Computed values

## Ta<sub>2</sub>Ca<sub>4</sub>O<sub>9</sub> [P-3c1, trigonal]
r2SCAN meta-GGA results
electron polaron level below the CBM: 1.89 eV
E<sub>ST</sub> (electron): 0.71 eV
depth of the small electron polaron state localised on tantalum: 1.89 eV

## Rb2Mo3O10 [C2/c]
r2SCAN meta-GGA results
electron polaron level below the CBM: 1.80 eV
E<sub>ST</sub> (electron): 0.81 eV
self-trapping energy E<sub>ST</sub> of an electron polaron on a metal or metalloid atom: 0.81 eV

## TiRb<sub>2</sub>O<sub>3</sub> [Cmce, orthorhombic]
r2SCAN meta-GGA results
electron polaron level below the CBM: 1.67 eV
E<sub>ST</sub> (electron): 0.60 eV
depth of the small electron polaron state localised on titanium: 1.67 eV

## HfGeO<sub>4</sub> [I4<sub>1</sub>/a, tetragonal]
r2SCAN meta-GGA results
electron polaron level below the CBM: 2.04 eV
E<sub>ST</sub> (electron): 0.56 eV
self-trapping energy E<sub>ST</sub> of an electron polaron on a metal or metalloid atom: 0.56 eV

## Bi2TiO5 [Cmc21]
r2SCAN meta-GGA results
electron polaron level below the CBM: 0.89 eV
E<sub>ST</sub> (electron): 0.14 eV
depth of the small electron polaron state localised on titanium: 0.89 eV

## Ca4Ta6O19 [I23]
r2SCAN meta-GGA results
electron polaron level below the CBM: 1.54 eV
E<sub>ST</sub> (electron): 0.06 eV
depth of the small electron polaron state localised on tantalum: 1.54 eV

## TaTiGaO<sub>6</sub> [P4<sub>2</sub>nm, tetragonal]
r2SCAN meta-GGA results
electron polaron level below the CBM: 1.12 eV
E<sub>ST</sub> (electron): 0.29 eV
depth of the small electron polaron state localised on titanium: 1.12 eV

## Sn5W8O22 [P63/m]
r2SCAN meta-GGA results
electron polaron level below the CBM: 0.55 eV
E<sub>ST</sub> (electron): 0.21 eV

## Y2MoO6 [C2/c]
r2SCAN meta-GGA results
electron polaron level below the CBM: 1.67 eV
E<sub>ST</sub> (electron): 0.76 eV
self-trapping energy E<sub>ST</sub> of an electron polaron on a metal or metalloid atom: 0.76 eV

## V<sub>3</sub>LiO<sub>8</sub> [P2<sub>1</sub>/m, monoclinic]
r2SCAN meta-GGA results
electron polaron level below the CBM: 0.68 eV
E<sub>ST</sub> (electron): 0.21 eV

## monoclinic NbYO<sub>4</sub>
r2SCAN meta-GGA results
electron polaron level below the CBM: 1.59 eV
E<sub>ST</sub> (electron): 0.65 eV
depth of the small electron polaron state localised on niobium: 1.59 eV

## Ba2TmBiO6 [R-3]
r2SCAN meta-GGA results
electron polaron level below the CBM: 1.36 eV
E<sub>ST</sub> (electron): 0.38 eV